First-principles data

| Formula | Symmetry | Functional | Remark | Formation enthalpy [eV/atom] |
|---|---|---|---|---|
| In2NI | P-6m2 | DFT-LDA | - | 0.02 |
| WMoTe4 | Pmn21 | DFT-LDA | - | -0.21 |
| orthorhombic ordered Pb2CdSe2Te0.5S0.5 | No. 38 | MACE-MPA-0 (machine-learned potential) | - | -0.47 |
| 1T-SnSSe | - | PBE+D3(BJ) | - | -0.45 |
| orthorhombic CSn2 | No. 74 | DFT-LDA | - | 0.69 |
| monoclinic InHgAsS3 | No. 9 | PW91 | doubtful: it includes the strain energy of another functional's geometry | -0.16 |
| Ba3ZrTi2O9 | P4/mmm | DFT (PBEsol) | - | -3.26 |
| monoclinic Sr2Hg3Mn7O14 | No. 12 | PBE+U | - | -1.79 |
| hexagonal NbPBr | No. 187 | DFT (PBE) | doubtful: it includes the strain energy of another functional's geometry | -0.43 |
| BaHfS3 | P63/mmc | r2SCAN meta-GGA | - | -2.10 |
| orthorhombic CoAuCu2Zn4 | No. 47 | SevenNet-l3i5 (machine-learned potential) | - | -0.10 |
| Hf3Se2S4 | P-1 | PBE+D3(BJ) | - | -1.58 |